{"compound": "CoLiCs2C6N6", "space_group": "Fm-3m, No. 225", "method": "DFT (LDA)", "calculated widest gap near the Fermi level [eV]": 4.163, "calculated gap between filled and empty levels [eV]": 4.163}
{"compound": "InAl7P8", "space_group": "P-3m1, No. 164", "method": "DFT-PBEsol", "density of states within about 0.4 eV of the Fermi level [states/eV per atom]": 0.212, "energy of mixing from AlP and InP in the P63/mmc structure [meV/atom]": 30.27}
{"compound": "LaZrCu", "space_group": "Cmcm", "method": "DFT-PBEsol", "bulk modulus [GPa]": 57}
{"compound": "Pt3Co", "space_group": "R-3m, No. 166", "system": "(11-20) surface, film thickness 8.2 Å", "method": "HSE12s", "magnetic moment [μB per atom]": 0.94}
{"compound": "Cs2Po5", "space_group": "C2/m, No. 12", "method": "PET-MAD-S 1.6 (machine-learned potential)", "lowest optical phonon at the zone centre (negative if imaginary) [cm⁻¹]": 40.76}
{"compound": "Nb2C", "space_group": "Pnma", "system": "Ge substituting for C, 1 in 8", "method": "DFT-PBEsol", "substitution energy [eV]": 3.69}
{"compound": "HgMgO2", "space_group": "C2/c, No. 15", "system": "(0 0 1) surface, film thickness 8.0 Å", "method": "HISS", "calculated smallest direct gap [eV]": 4.819}
{"compound": "KLaTi2O6", "space_group": "P4/mmm", "system": "neutral Li interstitial, 40-atom cell", "method": "DFT-r2SCAN", "calculated widest gap near the Fermi level [eV]": 2.433, "calculated gap between filled and empty levels [eV]": 0.000}